When n-type carriers in orthorhombic AlMgON (Pca2_1) is calculated with HSE06 with spin–orbit coupling, the thermopower at 900 K for a doping level of 1e+18 cm⁻³ is -496 μV K⁻¹, the thermopower at 900 K for a doping level of 1e+19 cm⁻³ is -300 μV K⁻¹ and the thermopower at 900 K for a doping level of 1e+20 cm⁻³ is -126 μV K⁻¹.

When n-type carriers in wurtz-stannite SnCdAg2S4 is calculated with r²SCAN with spin–orbit coupling (remark: The undoped crystal's own electrons and holes change the coefficient by 10 μV/K or more up to 10¹⁸ per cm³ at 900 K, and the second set's often at heavier doping and lower temperature too. Those values hang on the gap, and on giving electrons and holes the same relaxation time. r2SCAN usually makes a gap too narrow. HSE06 gives these bands a gap of 1.41 eV), the highest power factor normalised by the relaxation time at room temperature is 1.5 ×10¹⁰ W/(m K² s), the highest power factor normalised by the relaxation time at 600 K is 4.0 ×10¹⁰ W/(m K² s) and the highest power factor normalised by the relaxation time at 900 K is 7.2 ×10¹⁰ W/(m K² s).